{"compound": "amorphous SiO2 slab bearing 4.1 OH per square nanometer of surface", "system": "band of the symmetric Si-Cl stretch of Cl bonded to Si (mixed with the skeletal bend at Si bonded to C, two Cl and O; one mode per cell) at the reacting site before the step O-H* + O-Si(nPr)Cl2* → (O)2Si(nPr)Cl* + HCl (earlier: Si(nPr)Cl3 binds at O-H and loses Cl as HCl), cell area 1.5 nm²", "method": "rev-vdW-DF2", "remark": "one small patch, and a learned potential made the glass", "mean length of the stretching bonds [Å]": 2.061}